First-principles data

Compound  Space group  System  Method  Remark  Result
diamond cubic Si  Fd-3m  substitutional Ge impurity complexed with a vacancy, charge -1, spin 3/2, about C3v symmetry, nucleus: Si with 4 Si at 2.36 to 2.37 Å, 2.37 Å from the atom with the most spin, mean of 3 alike  hybrid DFT (HSE06)  the ground state is unsure; rough, as it's sensitive to the k-mesh; the isotropic part lacks core polarization  Si-29 contact hyperfine constant -5.07 MHz; anisotropic part b of the silicon-29 hyperfine interaction (where A∥ = a + 2b) -1.43 MHz
elementary step RhCl(CO)2* → Rh(CO)2* + Cl* on CO-covered Rh(111) with 7.9 preadsorbed CO per nm²  -  lateral cell area: 1.01 nm²  r²SCAN+rVV10//rev-vdW-DF2  the same calculation in rev-vdW-DF2 missed its lab check on clean surfaces' barriers; an adsorbed state may be short-lived; the barrier may be too high, as the path starts above the reactants' lowest state; the layer rearranges into a higher form than its reference, and a lower one may exist; the slab's lower magnetic state isn't used  forward barrier Ea,fwd, referenced to the adsorbed reactant 0.56 eV
amorphous oxide with a metal composition of In:Ga:Zn = 4:2:3  -  In atom (bonded to 5 O; 3.60 Å from the defect) at interstitial H (charge +1; as a hydroxyl; nearest metals Zn at 2.4 Å, Zn at 2.5 Å, Zn at 2.6 Å, In at 2.8 Å and In at 3.6 Å)  LAK on r²SCAN geometries  such values missed their lab check, which had only other elements; a learned potential made the glass; includes a lasting rearrangement of the glass  ¹¹⁵In C_Q -282 MHz
amorphous oxide with a metal composition of In:Ga:Zn = 1:1:2  -  O atom (neighbours Zn at 1.87 Å (which has 3 O), Zn at 1.97 Å (4 O), In at 2.05 Å (6 O); 4.19 Å from the defect) at an O vacancy holding one H (charge 0; as H on metal; the missing O was bonded to 1 Ga and 2 Zn; nearest metals Ga at 1.8 Å, Zn at 2.1 Å, Zn at 2.7 Å, Zn at 2.8 Å and Zn at 3.7 Å)  LAK on r²SCAN geometries  a learned potential made the glass; it may ionize in a larger cell; this form is never the stable one in HSE06  s-channel spin population in the atom's projector augmented-wave sphere 0.007 electrons; p-orbital spin population in the atom's PAW sphere 0.061 electrons